Crystal & Symmetry & System & Method & Remark & Result \\
\hline
PbZr$_{0.5}$Ti$_{0.5}$O$_3$(001) thin-film capacitor (polar tetragonal P4mm phase) with Ir-terminated IrAl(001) electrodes at zero bias (short circuit) & - & 16 cation planes thick, ending in (Zr,Ti)O2 below and PbO above, ordered alloy, CsCl-type IrAl strained to fit the film, abrupt single-domain model, polarized toward the top interface, at the interface that the polarization points toward & r2SCAN+rVV10 & not checked against measurements; the electrode is strained by up to 5.7% & distance between the film's outermost cation plane and the first electrode plane 2.67 Å; vertical buckling in the electrode's terminating layer at the interface 0.02 Å; QTAIM charge per unit area on the closer half of the electrode -2.10 e/nm²; mean QTAIM charge of the outermost O atoms in the film -1.21 e; signed distance from the film's outermost cation plane to its outermost oxygen atom (outward positive) -0.36 Å \\
wurtzite AlN & P63mc & Ca on Al's site, charge 0, spin 1/2, about Cs symmetry, nucleus: Ca with 5 N at 2.18 to 2.91 Å, part of the defect, 2.22 Å from the atom with the most spin & PBEsol on HSE06 geometries & - & eQV_zz/h for ⁴³Ca -3.55 MHz; ∫(ρ↑ − ρ↓) dV over the atom's Voronoi cell 0.047 electrons \\
clean NiAl(110) surface & - & ordered monolayer of the sulfonic acid C8H18O3S (R-SO3H → RSO3* + ½ H2, R = octyl), molecular coverage 4.33 nm⁻², 1 per periodic cell & optB88-vdW on rev-vdW-DF2 geometries & this kind of calculation missed its lab check; such changes were mostly too negative; noisy by about 0.05 eV & ΔΦ -1.40 eV \\
an extra Ni atom in hydrogenated amorphous silicon carbonitride (SiCN:H) with 39% H & - & charge 0, mean over cells & DD-PBE0 on r2SCAN geometries & not checked against measurements; the glass is a bond-switching model & diffusion barrier for 10 Å of travel starting at the global-minimum site 1.81 eV \\
reaction Hf(HN(CH3)2)(N(CH3)2)(NH2)* → Hf(N(CH3)2)(NH2)* + HN(CH3)2* on Hf/N-terminated HfN(100) & - & - & r2SCAN+rVV10//rev-vdW-DF2 & the same calculation in rev-vdW-DF2 missed its lab check; the barrier may be too low, as DFT didn't follow the whole path & intrinsic activation energy of the surface step, from the adsorbed reactant 0.70 eV \\
h-BN & - & Si-on-B substitution next to an O-on-N substitution, at the measured lattice, charge -1, spin 1/2, about C1 symmetry, nucleus: Si with 2 N at 1.76 to 1.78 Å, part of the defect and with the most spin & DD-PBE0 on HSE06 geometries & this charge is never the stable one; the isotropic part lacks core polarization & ²⁹Si Fermi contact term -217 MHz; ²⁹Si anisotropic hyperfine parameter b (with A∥ = a + 2b) -68.5 MHz \\
ligand-exchange pathway from TaH(CH$_3$O)$_4$ + SiH$_4$ to TaH$_2$(CH$_3$O)$_3$ + SiH$_3$OCH$_3$ in the gas phase & - & - & ωB97M-V//ωB97X-D3(BJ) & not checked against measurements; the saddle lies below the separated products & ΔH‡ (298 K, singlet path, vs. separated reactants) 34.1 kJ/mol \\
Hf$_{0.75}$Zr$_{0.25}$O$_2$ (polar orthorhombic Pca2₁) doped with Ca on 3.12% of the cation sublattice and charge-balanced by vacancies on 1.56% of O sites & - & no applied stress, one SQS realization with cell contents Hf$_{23}$Zr$_8$CaO$_{63}$ & r2SCAN+rVV10 & not checked against measurements & arithmetic mean of the Voigt and Reuss bulk moduli 219 GPa; arithmetic mean of the Voigt and Reuss shear moduli 110 GPa \\
a-InGaZnO$_4$ model prepared by cooling at 270 K/ps & - & In atom (bonded to 5 O; to 6 O without the defect; 3.96 Å from the defect) at an O vacancy with one H 4.0 Å away (charge -1; as H on metal; the missing O was bonded to 2 In and 1 Ga; the metals nearest to the vacant site are Zn at 1.7 Å, In at 2.0 Å, In at 2.5 Å, Zn at 3.0 Å and Ga at 3.5 Å) & r2SCAN & not checked against measurements; a learned potential made the glass; it may ionize in a larger cell; metals trap two of the electrons, and in HSE06 such forms are almost never as stable as charge +1; without the cell's charged background, about 0.2 eV higher per unit of positive charge; with the core hole its sign may differ & initial-state indium 1s core-electron binding energy minus its mean value in the film without defects 0.10 eV; initial-state indium 1s core-electron binding energy minus that of the same atom without the defect -0.19 eV \\
a-InGaO (In:Ga = 1:5) & - & O atom (bonded to 3 Ga; 1.93 Å from the defect) at an O vacancy (charge +2; the missing O was bonded to 3 Ga; nearest metals Ga at 2.2 Å, Ga at 2.6 Å, Ga at 2.9 Å, Ga at 3.1 Å and Ga at 3.1 Å) & HSE06 on r2SCAN geometries & such values missed their lab check; a learned potential made the glass & ¹⁷O quadrupolar coupling constant C_Q 5.64 MHz \\
wurtzite GaN with Mg on 16.7% of the cation sites and Ti on 16.7% of the cation sites & - & (0001) film at +2% biaxial strain, one quasi-random Ga32Mg8Ti8N48 cell, lowest unconstrained path found for polarization reversal in 48 formula units & HSE06 on r2SCAN+rVV10 geometries & - & calculated energy gap (at the transition state) 2.8 eV \\
cubic ZnS (F-43m) with Br on 6.25% of the S sites (1.6×10²¹ cm⁻³) & - & periodic array of neutral dopants, at the undoped r2SCAN lattice, no spin-orbit coupling & TASK on r2SCAN geometries & not checked against measurements & Fermi-surface spectral weight of the unfolded band 67 %; relative Br weight in the band's Fermi-surface states 0.8 %; percentage contribution of the replaced atom to the undoped band at the Fermi level 3.2 % \\
N1 V1 & P$\bar{6}$m2 & dissolved Rh, chemical-potential range limited by precipitation of the pure elements or by vacancies forming spontaneously, without other compounds as competing phases & optB86b-vdW on r2SCAN geometries & the same calculation in r2SCAN missed its lab check & equilibrium activation energy Q for diffusion via V vacancies in the V-rich limit, measured from its lowest-energy site 6.97 eV; equilibrium activation energy for diffusion by the V vacancy mechanism, relative to its most stable site (N-rich limit) 4.24 eV \\
amorphous In-Ga-Zn oxide (In:Ga:Zn = 5:1:6) & - & hydroxyl's O at interstitial H (charge -1; with two electrons trapped on metals) & LAK on r2SCAN geometries & such values missed their lab check; a learned potential made the glass; most sites may ionize in a larger cell; some sites aren't minima in HSE06; most sites include a lasting rearrangement of the glass; most sites are probably less stable than at charge +1 & average magnitude of C_Q = e²qQ/h for ¹⁷O over the 8 sites with a bonding environment of 1 In and 1 Zn 6.06 MHz; average magnitude of C_Q = e²qQ/h for ¹⁷O over the 7 sites with a bonding environment of 1 In and 2 Zn 5.64 MHz \\
α-quartz SiO$_2$ & P3$_2$21 & O vacancy next to a Zr-on-Si substitution, total magnetic moment 0 μB for q = 0 and 1 μB for q = -1 & r2SCAN & - & configuration-coordinate difference ΔQ between the q = 0 and q = -1 equilibrium geometries 2.32 amu^½ Å; largest atom displacement on changing charge state, 0/-1 0.18 Å \\
gas-phase reaction Hf(CH3O)3Cp + Si(OH)2(OSiH3)2 → Hf(OSi(OH)(OSiH3)2)(CH3O)3 + CpH & - & second reactant: a molecular model of a geminal silanol; surface modeled: silica & ωB97M-V//ωB97X-D3(BJ) & not checked against measurements & reaction Gibbs free energy (T = 100 °C, p = 1 bar) -16.7 kJ/mol; reaction Gibbs free energy (T = 200 °C, p = 1 bar) -15.2 kJ/mol; reaction Gibbs free energy (T = 300 °C, p = 1 bar) -13.5 kJ/mol; reaction Gibbs free energy (T = 400 °C, p = 1 bar) -11.7 kJ/mol \\
cubic InAs & F$\bar{4}$3m & vanadium-on-In substitution, neutral defect with 2 unpaired electrons, concentration 1 × 10²⁰ cm⁻³ & PBEsol (partly with r2SCAN force constants) + T-matrix and Boltzmann transport & the same calculation in r2SCAN missed its lab check; leaves out scattering by the defect's spin or reorientation; the host's gap nearly or wholly closes in this functional & average rate of phonon scattering by defects at 0.5 THz from bond-stiffness changes alone 0.073 ns⁻¹; average rate of phonon scattering by defects at 1 THz from bond-stiffness changes alone 2.9 ns⁻¹; average rate of phonon scattering by defects at 1.5 THz from bond-stiffness changes alone 34 ns⁻¹; average rate of phonon scattering by defects at 2 THz from bond-stiffness changes alone 27 ns⁻¹ \\
reaction Ir(MeCp)(cod)* → Ir(cyclo[C(CH2)CHCHCHCH])(cod)* + H* on Ir(111) precovered with 5.6 NH per nm² & - & 1.61 nm² cell, cod: 1,5-cyclooctadiene & r2SCAN+rVV10//rev-vdW-DF2 & the same calculation in rev-vdW-DF2 missed its lab check on clean surfaces' barriers; the layer has a lower arrangement that the search missed; the barrier may be too high, as the path starts above the reactants' lowest state; the search may have missed a lower arrangement of the layer; any barrier to entering the layer is left out & transition-state energy relative to the gas-phase reactant -0.22 eV \\
gaseous B(NH2)(NHtBu)2 & - & name: aminobis(tert-butylamino)borane & ωB97X-D3(BJ) & - & zero-point energy E$_{ZP}$ 8.448 eV \\
gaseous TaCl4(OtBu) & - & name: (tert-butoxo)tetrachlorotantalum & binary-encounter-Bethe (BEB) theory on G0W0 levels//ωB97X-D3(BJ) & not checked against measurements & total electron impact ionisation cross-section at 100 eV 29.8 Å²; total electron impact ionisation cross-section at 200 eV 23.4 Å²; total electron impact ionisation cross-section at 500 eV 13.6 Å²; total electron impact ionisation cross-section at 1000 eV 8.21 Å² \\
OH-covered monoclinic HfO$_2$($\bar{1}$11) (2.3 terminal OH nm⁻², 2.3 bridging OH nm⁻²) & - & band of the rock of CH3 bonded to Al and Hf (mixed with the rock of CH3 bonded to Al; 2 modes per cell) at the reacting site after the step O-H* + AlMe3 → O-AlMe2* + CH4, slab model with a cell area of 1.3 nm² & r2SCAN+rVV10 & such values missed their lab check in r2SCAN+rVV10; the product may have lower forms & ω$_{harm}$ (intensity-weighted mean) 587 cm-1 \\
single Pd adatom at a type-A step edge (square microfacet) of Hf(0001) & - & - & transition-state theory on PBEsol & the same calculation in r2SCAN+rVV10 missed its lab check on barriers & Γ$_{hop}$ per path for step descent at 25 °C 4e-09 s⁻¹; Γ$_{hop}$ per path for step descent at 100 °C 6e-05 s⁻¹; Γ$_{hop}$ per path for step descent at 250 °C 3.5 s⁻¹; Γ$_{hop}$ per path for step descent at 400 °C 1500 s⁻¹ \\
Si & Fd$\bar{3}$m & interstitial Ca at the perfect screw dislocation, Burgers vector 1/2⟨110⟩, line along ⟨110⟩, core structure: glide set, reconstructed with a double period, one defect per 15.4 Å of line & r2SCAN & this method missed its lab check & E$_b$ to the dislocation (E$_b$ > 0 attractive), E$_F$ at midgap, q$_{core}$ = +1, q$_{bulk}$ = +2 2.28 eV; segregation energy to the dislocation for charge state +2, sign chosen so that positive means attraction 2.09 eV; segregation energy to the dislocation for charge state +1, sign chosen so that positive means attraction 2.46 eV \\
CF$_2$ on alpha-Al$_2$O$_3$(0001) bearing 5.1 singly coordinated OH and 5.1 bridging OH per nm² & - & coverage 0.73 per nm², reacted: CHF2 (with H from the surface, on O) & RPBE-D3//r2SCAN+rVV10 & not checked against measurements; other products may be lower & energy change on reactive adsorption of the gas-phase molecule (negative if exothermic) -2.82 eV \\